GGA-PBE predicts that CsCu3S2 (#164) (-1.5% uniaxial strain along [1-100]) has a static permittivity of 7.0.
GGA-PBE gives ceria (CeO2) (#225) (+1.5% uniaxial strain along [111]) a static permittivity of 32.2. Experiment gives unstrained CeO2 (Fm-3m) a static permittivity of 21.2.
GGA-PBE predicts that β-cristobalite silica (#122) (+1.5% biaxial strain in the (001) plane) has a static permittivity of 3.9. Measurements on unstrained SiO2 (amorphous) find a static permittivity of 3.9 (298 K).
GGA-PBEsol predicts that ordered Ge1.5Si1.5N4 (#174) has a static permittivity of 9.2.
r²SCAN+D3(BJ) predicts that ordered Sc0.5In0.5N (#31) (+2.4% uniaxial strain along [001], other dimensions held) has a static permittivity of 12.0.
GGA-PBEsol predicts that rutile tin dioxide (#136) (remark: doubtful) has a static permittivity of 12.3. In the lab, SnO2 (P42/mnm) shows a static permittivity of 14 (cassiterite, natural mineral, dielectric-liquid separation method).
r²SCAN gives AlSb (F-43m) (-0.8% uniaxial strain along [110]) a static permittivity of 11.5. In experiments on unstrained AlSb (F-43m), the static permittivity is 11 (300 K).
r²SCAN+D3(BJ)-ATM gives InGaAl2N4 (I-4) a static permittivity of 9.5.
GGA-PBE predicts that Ga7P5As2 (#160) (remark: doubtful) has a static permittivity of 14.1.
PBE+D3(BJ) gives WMoSe4 (P-6m2) (-0.8% biaxial strain in the (0001) plane) a static permittivity of 14.0.
LDA predicts that MgBe2N2 (#164) has a static permittivity of 11.3.
GGA-PBE predicts that ScAlP2 (P3m1) has a static permittivity of 12.6.
r²SCAN predicts that zircon thorium germanate (-2% uniaxial strain along [100]) has a static permittivity of 13.5.
GGA-PBEsol predicts that Al3PAs2 (#156) (at 2 GPa) has a static permittivity of 11.0.
GGA-PBE predicts that VCoSi (#216) (+1% uniaxial strain along [001]) (remark: doubtful) has a static permittivity of 43.7.
GGA-PBE gives orthorhombic barium fluoride a static permittivity of 13.7. As measured, BaF2 (fluorite, Fm-3m) has a static permittivity of 7.32 (298 K).
GGA-PBE predicts that ScGaAlN3 (#44) (remark: doubtful) has a static permittivity of 79.0.
GGA-PBEsol gives zinc-blende ZnS (#216) (+2.4% biaxial strain in the (001) plane) a static permittivity of 9.3. As measured, unstrained ZnS (sphalerite, F-43m) has a static permittivity of 8.3 (at 10^12 Hz).
GGA-PBEsol predicts that ordered Sc0.75Al0.25N (#187) has a static permittivity of 26.7.
GGA-PBEsol gives mixed-valence perovskite CsAuCl3 (+2.4% uniaxial strain along [001], other dimensions held) (remark: doubtful) a static permittivity of 17.5.
GGA-PBEsol predicts that 10H-SiC (P3m1) (+1.2% biaxial strain in the (0001) plane) has a static permittivity of 10.7. In the lab, unstrained SiC (phase not stated) shows a static permittivity of 10 (at high frequency).
PBE+D4 gives cubic perovskite CsCdF3 (Pm-3m) a static permittivity of 9.3.
GGA-PBEsol predicts that calcium cyanamide (#166) (-1% biaxial strain in the (0001) plane) has a static permittivity of 8.0.
GGA-PBEsol gives cubic aluminum phosphide (+3% biaxial strain in the (111) plane) a static permittivity of 10.9. Experiment gives unstrained AlP (zincblende, F-43m) a static permittivity of 9.8.